Computed values

At the r2SCAN meta-GGA level, In2IrLi in Fm-3m (remark: not checked against measurements) shows a S_F,open/S_F,total of 86 % and a closed hole pocket share of the Fermi surface area of 14 %.
At the r2SCAN+rVV10 level, Cr-doped zinc-blende AlN (25% of cations replaced) (zero external stress, random alloy modelled by one Al36Cr12N48 SQS) (remark: an electronic state is unsure) shows a volume per cation of 21.24 Å3 and a total magnetic moment of the cell (spin only, ferromagnetic initialization) of 36 μB.
At the r2SCAN meta-GGA level, an O atom (neighbours Ga at 1.84 Å (which has 4 O), Ga at 1.96 Å (5 O), Ga at 2.04 Å (4 O); 2.48 Å from the defect) at an O vacancy (charge 0; the missing O was bonded to 3 Ga; nearest metals Ga at 1.4 Å, Ga at 1.6 Å, Ga at 2.1 Å, Ga at 3.0 Å and Ga at 3.4 Å) in am-Ga2O3 (remark: such values missed their lab check; a learned potential made the glass) shows an oxygen-17 quadrupolar coupling C_Q of 6.05 MHz and an EFG tensor asymmetry of 0.84.
According to scalar-relativistic r2SCAN, an isolated pair of neutral V and Co atoms (lowest electronic state found, spin-unrestricted) has a net number of unpaired electrons at 0.2 Å of 2, a net number of unpaired electrons at 0.35 Å of 0.00, a net number of unpaired electrons at 0.4 Å of 0.00, a net number of unpaired electrons at 0.45 Å of 2, a net number of unpaired electrons at 0.5 Å of 2 and a net number of unpaired electrons at 0.6 Å of 2.
At the r2SCAN meta-GGA level, an O atom (bonded to 3 In; 3.21 Å from the defect) at an O vacancy (charge +2; the missing O was bonded to 4 In; nearest metals In at 2.3 Å, In at 2.5 Å, In at 2.5 Å, In at 2.6 Å and In at 3.1 Å) in am-In2O3 (remark: not checked against measurements; a learned potential made the glass; without the cell's charged background, about 0.2 eV higher per unit of positive charge; with the core hole its sign may differ) shows an initial-state contribution to the O 1s binding energy shift from the average over O atoms in the defect-free film of 0.11 eV and an initial-state contribution to the O 1s binding energy shift, referenced to the same atom with no defect present of 0.33 eV.
At the PBE0-D3(BJ) on r2SCAN+rVV10 geometries level, the reaction Si-H + HCl → Si-Cl + H2 of one molecule with one Si-H bond in Si36N22C28H54 model of a-SiCN:H at 39 at% H (lowest identified by screening such bonds) (remark: the same calculation in r2SCAN+rVV10 missed its lab check on reaction energies; the glass is a bond-switching model) shows a ΔE_rxn (vs. free molecule + empty glass, by-product removed to the gas phase, negative = favourable) of -1.19 eV.
At the transition-state theory on ωB97M-V//r2SCAN+rVV10 level, the reaction O-[C3H9Si]* + Ru(EtCp)2 → O-Ru(EtCp)* + [C3H9Si]EtCp (Ru(EtCp)2 = bis(ethylcyclopentadienyl)ruthenium) at a full inhibitor layer of (dimethylamino)trimethylsilane (bound by SiMe3(NMe2) + H* → SiC3H9* + C2H7N; 3.0 per nm²), less one molecule per cell, on hydroxylated monoclinic ZrO2(-111), with 4.5 bridging OH per nm² (1.33 nm² cell, gas at 10 Pa) (remark: not checked against measurements; from a constrained structure, not a true saddle; the final products' energy is unknown; with estimated vibrations) shows a log10 of net reaction events per site per second at 150 °C, disregarding competing reactions of -57.5, a log10 of net reaction events per site per second at 250 °C, disregarding competing reactions of -46.7 and a log10 of net reaction events per site per second at 350 °C, disregarding competing reactions of -39.5.
At the ωB97X-D3(BJ) level, the reactant complex of the gas-phase ligand exchange SiH3N(CH3)2 + Al(N(CH3)2)3 → SiH2(N(CH3)2)2 + AlH(N(CH3)2)2 (spin singlet) shows an Al–H separation for the bond created by the reaction of 3.31 Å and a Mayer bond index of the Al-H bond that the reaction creates of 0.04.
At the detailed balance with unit sticking on optB88-vdW//rev-vdW-DF2 level, CH3CH2I adsorbed on the Pt(111) surface (remark: the same calculation in rev-vdW-DF2 missed its lab check on binding energies) shows a log10(k_d/s⁻¹) for desorption at 200 °C of 4.1, a log10(k_d/s⁻¹) for desorption at 300 °C of 6.2 and a log10(k_d/s⁻¹) for desorption at 400 °C of 7.6.
According to RPBE, Sn at the coincidence interface of Cu(111) with N-terminated WC-type TaN(0001) (one solute atom per 0.66 nm², matched at 4:3 surface cells, rotated by 30°, TaN strained by -0.6% and -0.6%) (remark: not checked against measurements; an idealized interface, with no sites tried inside the TaN) has an E_seg at the most favorable segregation site, relative to a substitutional site in bulk Cu (negative if bound) of -0.02 eV.
At the LDA on rescaled PBEsol geometries level, the close-packed step with a triangular microfacet (type B) between (111) terraces of CoSi2 (fluorite structure, unreconstructed, terraces terminated by a complete Si-Co-Si trilayer, single-layer step, from vicinal (331) with terrace width 7.6 Å, third most stable edge termination in PBEsol at mid-range chemical potentials, lowest-coordinated atom 4-fold Co, Si deficit of 1 per period relative to bulk plus terraces) (remark: such dipoles came out smaller than the few measured ones) shows a dipole moment per step-edge period μ_step (positive for a work function decrease) of 0.331 D.
According to transition-state theory on rev-vdW-DF2//r2SCAN+rVV10, the reaction [C4H9S]* + MoCl5 → Cl* + [C4H9S]MoCl4 at a full inhibitor layer of butanethiol (bound by BuSH → C4H9S* + ½ H2; 5.7 per nm²) on clean Ru(0001) (1.57 nm² surface unit cell, gas-phase pressure of 10 Pa) (remark: not checked against measurements; each molecule is taken to wait as the bound ion; from a constrained structure, not a true saddle; the adsorbed precursor is ionized, so this holds only at about one per cell; the top may be a constrained point on the way into the layer; with estimated vibrations) has a log10 of the surface reaction rate constant relative to the adsorbed state, k in s⁻¹, T = 400 °C of -7.7.
At the B3LYP-D4/C-PCM with no outer waters level, the monocation [AlCl(OH)(H2O)4]⁺ in water solution (geometry: octahedral, multiplicity: 1) shows a distance from the most positive H to its bonded O atom of 0.973 Å, a zero-point vibrational energy (ZPVE) of 305.0 kJ/mol and a number of atoms coordinated to Al of 6.
At the optB88-vdW//r2SCAN+rVV10 level, the reaction Hf(MeCp)2Me2 → Hf(MeCp)2Me* + Me* (Hf(MeCp)2Me2 = dimethylbis(methylcyclopentadienyl)hafnium) on amorphous HfO2 with 6.7 OH/nm² (surface cell area 1.19 nm²) (remark: r2SCAN+rVV10 missed its lab check on barriers; a lower path may exist; crowded by its periodic images; one patch of a glass that a learned potential made; other bonds change too) shows an E_TS − E_IS, with the adsorbed state as initial state (IS) of 1.58 eV.
At the a collision-limit estimate on r2SCAN-D4//PBE0-D3(BJ) level, the gas-phase reaction [AlH2(NEtMe)]2 → 2 AlH2(NEtMe) (remark: not checked against measurements) shows a log10 of an upper bound on the high-pressure rate constant in s⁻¹ at 200 °C of -4.6, a log10 of an upper bound on the high-pressure rate constant in s⁻¹ at 300 °C of -0.2 and a log10 of an upper bound on the high-pressure rate constant in s⁻¹ at 400 °C of 2.9.
According to rev-vdW-DF2, an antiparallel bilayer of MoSe2 midway between AbA BaB and AbA CbC stacking (sites labeled bottom to top, uppercase for anions and lowercase for cations) (remark: not checked against measurements; sensitive to the choice of valence shells) has an energy difference ΔE with respect to the AbA BaB stacking order of 25.49 meV per unit cell and a spacing of the atomic planes bounding the van der Waals gap of 3.306 Å.
At the r2SCAN+rVV10//rev-vdW-DF2 level, scission of surface-bound MoO2(C2H5)Br into surface-bound MoO2Br and C2H5 on Mo(110) (remark: the same calculation in rev-vdW-DF2 missed its lab check) shows an activation energy (E_a) relative to the adsorbed reactant state of 0.62 eV.
According to LAK ΔSCF on r2SCAN geometries, the O atom (of those within 4 Å) whose 1s level changes most at an O vacancy holding one H (charge -1; with two electrons trapped on metals) in amorphous gallium zinc oxide with an atomic Ga:Zn ratio of 1:5 (remark: not checked against measurements; a learned potential made the glass; without the cell's charged background, about 0.2 eV higher per unit of positive charge; some sites may ionize in a larger cell; most sites are probably less stable than at charge +1) has a site-averaged O 1s CLS (6 sites, site BE minus mean O BE in the defect-free film) of -0.51 eV, a shift in O 1s core-electron binding energy (ΔCEBE) from the O average of the film without defects, minimum of 6 sites of -1.20 eV and an O 1s BE shift vs. the defect-free film's O mean (highest of 6 sites) of 0.00 eV.
At the rev-vdW-DF2 level, CHCOH adsorbed on the Ir(211) surface (remark: this method missed its lab check on binding energies) shows an adsorption free energy in the harmonic approximation at 200 °C and 10 Pa of -2.65 eV, an adsorption free energy in the harmonic approximation at 300 °C and 10 Pa of -2.36 eV and an adsorption free energy in the harmonic approximation at 400 °C and 10 Pa of -2.08 eV.
According to LAK on r2SCAN geometries, an In atom (bonded to 6 O; to 5 O without the defect; 3.36 Å from the defect) at interstitial H (charge -1; as H on metal; nearest metals Zn at 1.6 Å, In at 2.0 Å, Zn at 3.0 Å, Ga at 3.1 Å and Zn at 3.2 Å) in a-In–Ga–Zn–O with cation ratio In:Ga:Zn = 5:1:6 (remark: such values missed their lab check, which had only other elements; a learned potential made the glass; usually not the lowest form at this charge) has a quadrupole coupling constant C_Q of ¹¹⁵In of 142 MHz.
At the PBE0-D3(BJ)//ωB97X-D3(BJ) level, the dissociative attachment of a free electron to CoH2Cl (gas phase, products CoHCl⁻ and H) (remark: not checked against measurements; a ground state's spin is unsure; a species has a lower, rearranged form) shows a thermochemical onset at 0 K of -1.50 eV.
At the ωB97X-D3(BJ) level, gaseous TaCl3(OiPr)⁻ (singlet, anion of: trichloro(isopropoxo)tantalum) shows a zero-point energy correction of 2.770 eV.
At the rev-vdW-DF2 level, the Mo2N(001) slab (β phase, Mo/N termination) with MoOBr adsorbed (remark: this method missed its lab check) shows an adsorption energy (negative values indicate binding) of -6.01 eV and a formation energy referenced to solid Mo and gas-phase HBr, H2O and H2 of -2.62 eV.
At the r2SCAN meta-GGA level, an In atom (bonded to 5 O and 1 H; to 6 O without the defect; 2.31 Å from the defect) at an O vacancy holding one H (charge -1; as H on metal; the missing O was bonded to 1 In, 2 Ga and 1 Zn; nearest metals Ga at 1.8 Å, Ga at 2.1 Å, In at 2.3 Å, Zn at 2.4 Å and In at 3.7 Å) in am-InGaZnO4 (remark: not checked against measurements; a learned potential made the glass; metals trap two of the electrons, and in HSE06 such forms are almost never as stable as charge +1; without the cell's charged background, about 0.2 eV higher per unit of positive charge; with the core hole its sign may differ) shows an initial-state contribution to the In 1s binding energy shift from the average over In atoms in the defect-free film of 0.53 eV and an initial-state contribution to the In 1s binding energy shift, referenced to the same atom with no defect present of 0.51 eV.
According to transition-state theory on HSE06-D3(BJ)//r2SCAN+rVV10 with a CCSD(T) cluster correction, the etch step (*Si)SiHCl2 + HF(g) → *SiH + SiHCl2F(g) (HF breaking the last Si-Si back bond) on Si(111), with one H on each top Si atom (1.15 nm² cell) (remark: r2SCAN+rVV10 missed its lab check on barriers) has a decadic logarithm of the barrier-crossing frequency per vacant site in s⁻¹ from the gas at 1 Torr and 25 °C of -24.3, a decadic logarithm of the barrier-crossing frequency per vacant site in s⁻¹ from the gas at 1 Torr and 250 °C of -12.7, a decadic logarithm of the barrier-crossing frequency per vacant site in s⁻¹ from the gas at 1 Torr and 600 °C of -6.4 and a log10 k (k in s⁻¹, reaction from the adsorbed state, 25 °C) of -17.5.
At the HSE06 hybrid DFT level, the H_i–Zr_Al pair in wurtzite AlN (lowest-energy configuration for each charge state) (remark: not checked against measurements) shows an E_f(strained) − E_f(unstrained) for q = -1 at E_F = E_VBM, hydrostatic ΔV/V_0 = -1.5% of 263 meV, an E_f(strained) − E_f(unstrained) for q = -1 at E_F = E_VBM, hydrostatic ΔV/V_0 = +1.5% of -257 meV, a strain-induced shift in formation energy under -2% in-plane biaxial strain on (001), q = -1, E_F = E_VBM of 808 meV, a strain-induced shift in formation energy under +2% in-plane biaxial strain on (001), q = -1, E_F = E_VBM of -827 meV, a strain-induced shift in formation energy for the lowest-energy defect orientation, uniaxial stress along [100], -1% strain, q = -1, E_F = E_VBM of 139 meV and a strain-induced shift in formation energy for the lowest-energy defect orientation, uniaxial stress along [100], +1% strain, q = -1, E_F = E_VBM of -159 meV.
At the rev-vdW-DF2 level, SiCl2F2(ads) → SiClF2(ads) + Cl(ads) on Si-terminated NiSi2(111) shows a breaking Si-Cl bond distance at the TS of 2.29 Å, a magnitude of the imaginary vibrational wavenumber at the saddle point, slab kept rigid of 108 cm^-1, a transition-state net Bader charge of the adsorbate of -0.46 e and a zero-point energy correction to the forward activation energy of -0.04 eV.
At the r2SCAN meta-GGA level, Cu in Fm-3m (fully relaxed (110)[1-10] shear deformation) shows an interatomic distance of the Cu-Cu neighbours stretched most by the load at 14% strain in shear of 2.643 Å, an interatomic distance of the Cu-Cu neighbours stretched most by the load at 15.8% strain in shear of 2.661 Å and an interatomic distance of the Cu-Cu neighbours stretched most by the load at 17.5% strain in shear of 2.678 Å.
At the r2SCAN+rVV10 level, anatase TiO2 with 2 La for Ti and 1 O vacancy in 16 formula units (lowest arrangement found, stress-free, space group P1, the ideal anatase cell's axes a ≤ b) (remark: not checked against measurements; the anatase cell is partly reconstructed; an anion lies between two sites, so this means little; functionals give different space groups; the cell is polar, so this may be a frozen ferroelectric's response; includes local shifts around the defects) shows an ionic polarization calculated from formal charges of 16.1 μC cm⁻².
According to B2GP-PLYP-D3(BJ)//ωB97X-D3(BJ), the gas-phase dissociative electron attachment e⁻ + Sn(NEtMe)2 → Sn(NEtMe) + NEtMe⁻ (remark: not checked against measurements) has a thermochemical onset at 0 K of 2.03 eV.
At the ωB97M-V with measured sublimation enthalpies and rev-vdW-DF2's formation energy of the solid level, the reaction NiCp2(g) + SiH3CH3(g) → NiSi(s) + 11/5 CpH(g) + 7/5 H2(g) (remark: this method missed its lab check) shows a ΔH_298K for the reaction of -1.02 eV.
According to PBEsol on HSE06 geometries, a vacancy of Hf in HfSiO4 in I41/amd (charge -3, spin 1/2, about Cs symmetry) (remark: this charge is never the stable one) has a sum of Hf atomic spin populations of -0.01 electrons, a sum of O atomic spin populations of 1.02 electrons and a sum of Si atomic spin populations of -0.01 electrons.